{"compound": "AlAsS3Se", "space_group": "P1", "method": "PBEsol", "electron effective mass [m_e]": 0.58}
{"compound": "LiYSSe", "space_group": "R3m", "method": "HISS", "electron effective mass [m_e]": 0.43}
{"compound": "Al2SiTe", "space_group": "I-42d", "method": "PBEsol", "remark": "doubtful", "electron effective mass [m_e]": 0.33}
{"compound": "AgHg2InSeS3", "space_group": "Cm", "method": "HISS+SOC", "electron effective mass [m_e]": 0.11}
{"compound": "NaLiGeF6", "space_group": "P312", "method": "r2SCAN+D3(BJ)-ATM", "electron effective mass [m_e]": 0.70}
{"compound": "InGa5Te3Se3", "space_group": "Cm", "method": "r2SCAN+D3(BJ)+SOC", "electron effective mass [m_e]": 0.27}
{"compound": "Cs5AuO2Te", "space_group": "P4/mmm", "method": "GAM", "electron effective mass [m_e]": 0.55}
{"compound": "SrCa2TeSe2", "space_group": "Cm", "method": "PBEsol", "remark": "doubtful: it relaxed to a cell whose proportions differ from the given one's by over 8%", "electron effective mass [m_e]": 0.36}
{"compound": "Y3GaAlSb5", "space_group": "R3m", "method": "AM05", "remark": "doubtful: the gap is so narrow that the bands may be inverted", "electron effective mass [m_e]": 0.05}
{"compound": "SrGeO2", "space_group": "Pmmn", "method": "r2SCAN+rVV10", "remark": "doubtful", "electron effective mass [m_e]": 1.09}
{"compound": "CdMgSSe", "space_group": "Pm", "method": "SCAN+rVV10", "electron effective mass [m_e]": 0.21}
{"compound": "Pb5S4Se", "space_group": "R3m", "method": "HSE06", "electron effective mass [m_e]": 0.65}
{"compound": "SrCaMgPSb", "space_group": "Cmc2_1", "method": "PBEsol", "electron effective mass [m_e]": 0.30}
{"compound": "BaSrW2O8", "space_group": "I-4", "method": "r2SCAN+rVV10", "remark": "doubtful", "electron effective mass [m_e]": 1.94}
{"compound": "Rb2NaRhBr6", "space_group": "P-3m1", "method": "optB88-vdW", "electron effective mass [m_e]": 0.96}
{"compound": "LiVTe2", "space_group": "P63/mmc", "method": "PBEsol", "remark": "doubtful", "electron effective mass [m_e]": 0.76}
{"compound": "LiMgN3O6", "space_group": "R3m", "method": "PBEsol", "electron effective mass [m_e]": 2.81}
{"compound": "Cs2RbKS2", "space_group": "P-4m2", "method": "PBEsol", "electron effective mass [m_e]": 0.34}
{"compound": "Nb3VO10", "space_group": "Pm", "method": "rVV10", "remark": "doubtful", "electron effective mass [m_e]": 1.23}
{"compound": "SiSTe", "space_group": "P21/c", "method": "r2SCAN+D3(BJ)", "electron effective mass [m_e]": 0.58}
{"compound": "wolframite-type magnesium molybdate", "method": "PBEsol", "electron effective mass [m_e]": 1.78}
{"compound": "GaAl4As4Sb", "space_group": "Imm2", "method": "LDA", "electron effective mass [m_e]": 0.09}
{"compound": "Sc2CF2", "space_group": "R-3m", "method": "mTASK", "remark": "doubtful", "electron effective mass [m_e]": 0.74}
{"compound": "MgCdO2", "space_group": "R3m", "method": "EV93", "electron effective mass [m_e]": 0.26}
{"compound": "MgY2HfO6", "space_group": "R3", "method": "vdW-DF2", "electron effective mass [m_e]": 0.54}
{"compound": "BeCd2Hg2Te5", "space_group": "P1", "method": "PBEsol", "electron effective mass [m_e]": 0.05}
{"compound": "Mg3HgSe4", "space_group": "P-43m", "method": "LDA", "electron effective mass [m_e]": 0.13}
{"compound": "KTlGeCl6", "space_group": "F-43m", "method": "mTASK", "electron effective mass [m_e]": 0.80}
{"compound": "Mg3ZnSe4", "space_group": "P4/mmm", "method": "PBEsol", "remark": "doubtful: the gap is so narrow that the bands may be inverted", "electron effective mass [m_e]": 0.24}
{"compound": "barium indate (Ba2In2O5)", "space_group": "C2/m", "method": "AM05", "electron effective mass [m_e]": 0.30}
{"compound": "BaSbO3", "space_group": "R-3", "method": "LDA", "electron effective mass [m_e]": 0.28}
{"compound": "Ba4SSe3", "space_group": "P4/mmm", "method": "PBEsol", "remark": "doubtful", "electron effective mass [m_e]": 0.40}